Computed values

AgCl(100), reaction Ag* + Cl* + CO(g) → Ag vacancy + AgCl(CO)(g) at a top Ag atom (originally bonded to 4 Cl), 1.81 nm² cell by ωB97M-V//r2SCAN+rVV10 (remark: not checked against measurements; the whole slab distorted, so it may not be the real surface) → overall reaction energy per atom removed 2.16 eV
Al2 Au1 (Fm-3m), germanium impurity atoms dissolved, chemical-potential range limited by precipitation of the pure elements or by vacancies forming spontaneously, without other compounds as competing phases by r2SCAN meta-GGA (remark: this method missed its lab check) → equilibrium activation energy Q for diffusion via Al vacancies in the Au-rich limit, measured from its lowest-energy site 2.07 eV, equilibrium E_a for Al-vacancy-assisted diffusion from the ground-state site, Al-rich 3.93 eV
amorphous phase of In-Ga-Zn-O with 3:1:1 cation stoichiometry, O atom (neighbours Ga at 1.85 Å (which has 5 O), Zn at 2.06 Å (5 O), In at 2.11 Å (4 O), In at 2.20 Å (6 O); 3.53 Å from the defect) at an O vacancy holding one H (charge 0; as H on metal; the missing O was bonded to 3 In; nearest metals In at 2.0 Å, In at 2.1 Å, In at 2.1 Å, Ga at 3.5 Å and In at 3.8 Å) by LAK on r2SCAN geometries (remark: not checked against measurements; a learned potential made the glass; it may ionize in a larger cell; this form is never the stable one in HSE06) → ¹⁷O isotropic hfcc -106 MHz, principal ¹⁷O hyperfine coupling constant of smallest magnitude -91.0 MHz, principal value of A(¹⁷O) with the second-largest magnitude -92.0 MHz, largest-magnitude principal value of the ¹⁷O hyperfine tensor -135 MHz
GaN(10-10), with one NH2 on each top Ga and one H on each top N, surface N atom (bonded to 2 H, and to C of the adsorbate; accepting an H bond from N, donating an H bond to N; 0.9 Å above the adsorbate-free surface's top heavy atom) beside reacted CO (turned into CH2NO (with NH2 from the slab, on Ga)), coverage 1.01 per nm² by HSE06 ΔSCF on r2SCAN+rVV10 geometries (remark: its lab check passed, but had no case like this; other products may be lower) → N 1s core-level binding energy (CLBE, from the surface's pre-adsorption vacuum level, aligned to one measured peak) 403.73 eV, N 1s core-level shift with respect to the substrate line 2.55 eV
amorphous SiO2 with 2.1 OSiMe3 and 2.1 OH per nm², etch step (*O)3Si(OSi(CH3)3) + HCl(g) → (*O)3SiCl + Si(CH3)3(OH)(g) (HCl replacing OSi(CH3)3), at the Si that starts bonded to O at 1.59, O at 1.61, O at 1.65 and O at 1.65 Å, whose 1.59 Å bond breaks, 1.45 nm² cell by r2SCAN+rVV10 (remark: one patch of a glass that a learned potential made; one site of one small amorphous model) → HOMO level of the slab before the etch step (E_vac = 0) -7.00 eV, E_LUMO (slab, before reaction, vs. vacuum) -1.40 eV, highest occupied energy level of the slab relative to vacuum after the reaction step and removal of any gaseous product -7.19 eV, vacuum-aligned lowest unoccupied level of the product slab, free of gaseous products -1.52 eV
first transition state (TS1) for breaking the Si-N bond of the Si3N4 model cluster Si(OH)3-NHSi(NH2)3 with HF2⁻(aq), 3 further explicit waters, etchant at 1 mol/L, associative path; at this point: Si-F forms by ωB97M-V/SMD//B3LYP-D4 → Si-N WBO (bond to leaving group) 0.55, charge of the central Si in Knizia's intrinsic atomic orbital scheme 1.89 e, IAO charge on the leaving N -0.99 e, WBI(Si–F, forming) 0.18
LaF3(0001), reaction La(NH2)3* → La vacancy + La(NH2)3(g) at a top La atom (originally bonded to 9 F), 1.33 nm² cell by rev-vdW-DF2//r2SCAN+rVV10 (remark: not checked against measurements; a state may be metastable) → desorption energy of the etching product 5.13 eV
ordered Hf0.5Zr0.5O2 (P21), manganese-for-zirconium substitution (MnZr), alloy with an ordered atomic arrangement by DD-RSH-CAM (remark: less sure for a partly filled d or f shell; a charge may not be stable; the carriers may be the host's own; this method missed its lab check) → (2-/3-) defect level above the top of the valence band 6.50 eV, (2-/3-) defect level below the bottom of the conduction band 0.22 eV
bare rutile TiO2(110), ordered monolayer of the alcohol C8H18O (R-OH → RO* + H*, R = octyl, H* on a surface anion), 3.49 molecules per nm², 2 per cell by r2SCAN+rVV10 on rev-vdW-DF2 geometries (remark: not checked against measurements; sensitive to the slab's thickness; protons moved, so the layer isn't quite the equation's product) → monolayer formation energy per molecule from the uncoated substrate and the vapor (negative values favorable) -1.93 eV
a single Ga adatom on Si(111), with one Cl on each top Si atom by GGA-PBEsol (remark: the same calculation in r2SCAN+rVV10 missed its lab check on metal adatoms) → E_ads (vs. isolated atom, negative = bound) -1.852 eV
Si0.5Ge0.5(100)(2×1) with one Cl per dimer atom, etch step Cl(g) → Cl (on the site's own Si), with the surface's Ge-Si parted (the first reaction of Cl• near the Si-Si back bond of (*Ge)(*Si)SiCl2; once the site has reacted with 1 Cl2), in-plane supercell area: 1.22 nm2 by r2SCAN+rVV10 (remark: includes the strain of a crowded layer; one random arrangement of the alloy; the etchant has already bound at the start; the saddle may be that of another motion) → Si-Cl separation at the saddle point (bond formed in the reaction) 2.67 Å, ω_imag at the TS, lower bound on its absolute value 153 cm⁻¹
surface vacancy V_Nb on Nb/Si-terminated NbSi2(11-20) (C40 structure), most stable bulk-truncated termination by r2SCAN + transition-state theory with r2SCAN vibrations (remark: this method missed its lab check on pure metals' adatoms; a lower path may exist; may not be converged with the cell's size; this ideal face wouldn't be stable in equilibrium) → log10 of the defect diffusion coefficient along [001] in cm²/s at 300 °C -32.8, log10 [δ_sD_s (cm³/s)] along [001], 100 °C, stoichiometric compound -61.0, log10 [δ_sD_s (cm³/s)] along [001], 300 °C, stoichiometric compound -42.6, log10 [δ_sD_s (cm³/s)] along [001], 400 °C, stoichiometric compound -37.5